Calculated properties

With optB88-vdW, we obtain for Hf substituting for Pb in PbSe2 [I4/mcm] (1 in 8) (remark: doubtful) a substitution energy of -1.08 eV. Calculations on an Ag dopant on a Ru site in RuRh4Al5 [P4/mmm] (1 of 4 replaced) with PET-MAD-S 1.6 (machine-learned potential) yield a substitution energy of 1.35 eV. Calculations on an In dopant on a Zr site in CrB-type ZrSi (1 of 12 replaced) with DFT-LDA (remark: doubtful: it includes the strain energy of another functional's geometry) yield a substitution energy of 3.98 eV. With hybrid DFT (HSE06), we obtain for an As dopant on a Bi site in Sr2HgPBi [P-1] (1 of 6 replaced) a substitution energy of -0.18 eV. With DFT (r2SCAN), we obtain for a Sr dopant on a Ba site in BaPt2Ga2 [I4/mmm] (1 of 5 replaced) a substitution energy of -0.18 eV. With SOGGA, we obtain for an Al dopant on a Ga site in Ga2Si2O7 [P21/c] (1 of 8 replaced) (remark: doubtful: it includes the strain energy of another functional's geometry) a substitution energy of -2.72 eV. Calculations on a Bi dopant on a Sb site in NaHgPbSb [F-43m] (1 of 8 replaced) with hybrid DFT (HSE06) yield a substitution energy of -0.06 eV. Calculations on Li substituting for Au in MgAu2Sn [P4/mmm] (1 in 16) with DFT (PBEsol) yield a substitution energy of -0.31 eV. With DFT (PBEsol), we obtain for a Bi dopant on a Sb site in LaRhNiSnSb [Cmme] (1 of 6 replaced) a substitution energy of 0.95 eV. With DFT (PBEsol), we obtain for a Zn dopant on a Co site in Y5Co2Pt [Fmmm] (1 of 8 replaced) a substitution energy of 0.22 eV. Calculations on Y substituting for La (next to 12 Al and 4 Ga) in La2GaAl7 [P4mm] (1 in 8) with DFT (r2SCAN) yield a substitution energy of 0.63 eV. Calculations on a Sb dopant on a Bi site in CaBi2O4 [C2/m] (1 of 8 replaced) with DFT (r2SCAN) yield a substitution energy of -0.38 eV.